Computed values

r2SCAN predicts that EuMn2As2 in P-3m1 has a Eu 5d PDOS per atom integrated over occupied states of 1.6, a Eu 4f PDOS per atom integrated over occupied states of 6.9, a normalized first moment of the occupied Eu 4f projected density of states about EF of -0.34 eV, a Mn 3d PDOS per atom integrated over occupied states of 5.5, a normalized first moment of the occupied Mn 3d projected density of states about EF of -3.78 eV and an As 4s PDOS per atom integrated over occupied states of 1.6.